Calculated properties

r²SCAN predicts that intermetallic Sc₆Pb₅ (space group Ibam) (remark: metallic, and in good metals electrons carry most of the heat) has a K/G of 1.72, a longitudinal elastic wave velocity (vl) of 3.89 km/s, a shear wave velocity of 2.23 km/s, an average acoustic velocity of 2.47 km/s, a θ_Debye of 253 K and a minimal lattice thermal conductivity (k_min) of 0.55 W/(m K).

r²SCAN predicts that gamma-K₅YbMo₄O₁₆ has a μ0M of 0.027 T.